First-principles data

formula & symmetry & theory & bulk modulus [GPa] \\
\hline
CoRu3Sn8 & P422 & MACE-MPA-0 (machine-learned potential) & 117 \\
CaCu$_4$Sn & F$\bar{4}$3m, no. 216 & MACE-MPA-0 (machine-learned potential) & 79 \\
NaLiSn$_2$Br$_6$ & R3, no. 146 & PET-MAD-S 1.6 (machine-learned potential) & 6 \\
ZrMoCN & P31m, no. 157 & PET-OMAD-S (machine-learned potential) & 252 \\
Sr$_4$N$_2$HBr & R$\bar{3}$m, no. 166 & PET-OMAD-S+D3(BJ) (machine-learned potential) & 46 \\
HfZr$_3$O & Pm$\bar{3}$m, no. 221 & DFT-PBEsol & 140 \\
ScNiAs & F$\bar{4}$3m, no. 216 & DFT-r2SCAN & 126 \\
Hf$_2$AgCu & P4mm, no. 99 & PET-MAD-S 1.6 (machine-learned potential) & 122 \\